Simulation summary

gaseous AsF2Br⁻, doublet, anion of: bromodifluoroarsine by ωB97X-D3(BJ) → Hirshfeld atomic charge of As 0.18 e, algebraically smallest Hirshfeld charge of an individual fluorine atom -0.33 e, maximum Hirshfeld atomic charge q_max(F) -0.24 e, Hirshfeld atomic charge of Br -0.61 e, Hirshfeld spin density on As 0.83, lowest Hirshfeld spin population on a single F atom 0.06
gaseous AsF2Br⁺, doublet, cation of: bromodifluoroarsine by ωB97X-D3(BJ) → Hirshfeld atomic charge of As 0.80 e, q_Hirshfeld per F atom -0.06 e, Hirshfeld atomic charge of Br 0.32 e, Hirshfeld spin density on As 0.46, Hirshfeld spin population on each F atom 0.09, Hirshfeld spin density on Br 0.35
gaseous AsBr2⁻, singlet, anion of: arsenic dibromide by ωB97X-D3(BJ) (remark: a ground state's spin is unsure) → Hirshfeld atomic charge of As -0.32 e, q_Hirshfeld per Br atom -0.34 e
gaseous AsClBr2, name: dibromochloroarsine by ωB97X-D3(BJ) → Hirshfeld atomic charge of As 0.32 e, Hirshfeld atomic charge of Cl -0.12 e, q_Hirshfeld per Br atom -0.10 e
gaseous AsHEt⁺, singlet, cation of: ethylhydridoarsenic by ωB97X-D3(BJ) → Hirshfeld atomic charge of As 0.54 e, Hirshfeld charge of the monatomic H ligand on the As center 0.05 e, Hirshfeld (stockholder) charge of the coordinated ethyl group 0.41 e
gaseous AsCl⁺, doublet, cation of: arsenic monochloride by ωB97X-D3(BJ) → Hirshfeld atomic charge of As 0.79 e, Hirshfeld atomic charge of Cl 0.21 e, Hirshfeld spin density on As 0.86, Hirshfeld spin density on Cl 0.14
gaseous AsOBr⁺, doublet, cation of: bromooxoarsenic by ωB97X-D3(BJ) → Hirshfeld atomic charge of As 0.78 e, Hirshfeld atomic charge of O -0.03 e, Hirshfeld atomic charge of Br 0.25 e, Hirshfeld spin density on As 0.01, Hirshfeld spin density on O 0.82, Hirshfeld spin density on Br 0.17
gaseous AsH(OMe)⁺, singlet, cation of: hydrido(methoxo)arsenic by ωB97X-D3(BJ) → Hirshfeld atomic charge of As 0.79 e, Hirshfeld charge of the monatomic H ligand on the As center 0.04 e, sum of Hirshfeld atomic charges over the OCH3 ligand 0.17 e